We ran r2SCAN on Pd₃O₈ (R3̄) and found that its mean atomic volume is 11.0 Å³/atom.
We ran PBEsol on tetragonal tungsten bronze K₃Li₂Nb₅O₁₅ (P4/mbm) ((110)-plane biaxial strain: +3%) and found that its mean atomic volume is 13.3 Å³/atom.